AlGa4N3O3 (Pmm2) by MS0 -> electron effective mass m* 0.26 m0
Cu2InScO4 (C2/m) by LC-ωPBE+SOC -> theoretical lowest direct band-gap energy E_dir 8.201 eV
AsBeCs2PRb2 (R3m), +2.25% biaxial strain in the (0001) plane, other dimensions held by DFT (PBEsol) (remark: doubtful) -> low-frequency dielectric constant 9.7
Au3InSc4 (R-3m), +2% biaxial strain in the (10-10) plane, other dimensions held by HSE06 hybrid DFT -> density of states within about 0.2 eV of the Fermi energy 0.521 states/eV per atom, strain energy 10.99 meV atom⁻¹, ⟨σ_∥⟩ (tension positive) 4.123 GPa
InSbTe3 (P21/m) by MACE-MPA-0 (machine-learned potential) -> cell volume per atom 35.8 A^3/atom
AlCuNiTi (F-43m) by DFT (PBEsol) -> formation enthalpy -0.50 eV/atom
ilmenite-type ZnSnO3 (R-3) by DFT (PBEsol) -> lowest zone-center optical phonon frequency (negative if imaginary) 113.1 1/cm, average ε_∞ 4.854, isotropically averaged refractive index n(λ → ∞) 2.203, signed birefringence (n_ε − n_ω) -0.072
CaF6Mn (R-3), -4.5% uniaxial strain along [0001] by r2SCAN meta-GGA -> total magnetic moment per atom 0.38 μB per atom
In2Se5Sn (P1) by DFT (PBEsol) -> formation enthalpy -0.35 eV/atom
Nb2RhV (P4/mmm) by SG4 -> density of states within about 0.2 eV of the Fermi energy 0.891 states/eV per atom, avg. Fermi velocity v_F 2.976 10⁵ m/s
La2NbSe8Ta (C2), on the lattice of Lu2TaNbSe8 by r2SCAN meta-GGA -> lowest zone-center optical phonon frequency (negative if imaginary) 44.90 1/cm
AuLa2LiO2Se2 (P-4m2), +1.6% biaxial strain in the (001) plane by revPBE0 -> theoretical lowest direct band-gap energy E_dir 2.857 eV